Simulation summary

- cadmium telluride (CdTe), Re substituting for Cd, charge +1, atom: Cd with 4 Te at 2.82 to 2.93 Å, 4.6 Å from the defect: PBEsol ΔSCF on r²SCAN geometries (remark: such values missed their lab check, which had only other elements) ΔEB(Cd 3d) relative to the perfect crystal 0.17 eV
- zinc-blende GaP (F-43m), Cd on Ga's site next to S on P's site, charge 0, atom: Cd with 3 P at 2.48 Å and 1 S at 2.61 Å, part of the defect: r²SCAN ΔSCF (remark: such values missed their lab check, which had only other elements; one k-point can split like atoms by about 0.3 eV) Cd 3d binding energy minus that of cadmium substituting for gallium in charge state -1 0.59 eV, initial-state contribution to the Cd 3d core-level shift relative to substitutional Cd on the Ga site in charge state -1 0.48 eV, final-state contribution to the Cd 3d core-level shift relative to Cd on the Ga site in charge state -1 0.11 eV